DFT results

compound	method	remark	result
non-crystalline (Al₂O₃)₀.₁₄₉(HfO₂)₀.₂₈₇(ZrO₂)₀.₂₈₇(TiO₂)₀.₂₇₆	r²SCAN	a learned potential made the glass	static dielectric constant 19.7
non-crystalline (HfO₂)₀.₈₈₉(Y₂O₃)₀.₀₇₂(Al₂O₃)₀.₀₃₉	r²SCAN with HSE06's shift	a learned potential made the glass	theoretical Tauc gap 5.56 eV; refractive index at 633 nm 2.053
amorphous Si77Li23 oxide	r²SCAN with HSE06's shift	a learned potential made the glass	theoretical Tauc gap 7.10 eV; refractive index at 633 nm 1.510
amorphous Ta42Sc36Hf22 oxide	r²SCAN with HSE06's shift	a learned potential made the glass	theoretical Tauc gap 4.91 eV; refractive index at 633 nm 2.111
amorphous Al39Si31Hf21Zr9 oxynitride with 50% N	r²SCAN with HSE06's shift	a learned potential made the glass	theoretical Tauc gap 3.91 eV; refractive index at 633 nm 2.072
amorphous Hf75Al25 oxynitride with 11% N	r²SCAN	a learned potential made the glass	static dielectric constant 17.8
amorphous Hf57Si34Al9 oxynitride with 23% N	r²SCAN+rVV10	a learned potential made the glass	density 6.921 g/cm³; Young's modulus 135 GPa; mean coordination of the cations 5.28; mean bond length 1.981 Å; formation energy -2.92 eV/atom
non-crystalline (HfO₂)₀.₄₅(TiO₂)₀.₃₉(ZrO₂)₀.₁₆	r²SCAN	a learned potential made the glass	static dielectric constant 21.9
non-crystalline SnO₂–ZrO₂ (76 mol% SnO₂, 24 mol% ZrO₂)	r²SCAN	a learned potential made the glass	static dielectric constant 17.3
amorphous Hf57Al26Ba17 oxynitride with 9% N	r²SCAN	a learned potential made the glass	static dielectric constant 14.8
non-crystalline Si₀.₅₇Mg₀.₄₃O₀.₈₀₁N₀.₅₁₂	r²SCAN with HSE06's shift	a learned potential made the glass	theoretical Tauc gap 4.91 eV; refractive index at 633 nm 1.764
non-crystalline (SiO₂)₀.₆₈₄(Y₂O₃)₀.₂₁₇(Al₂O₃)₀.₀₅₉(La₂O₃)₀.₀₃₉	r²SCAN with HSE06's shift	a learned potential made the glass	refractive index at 633 nm 1.699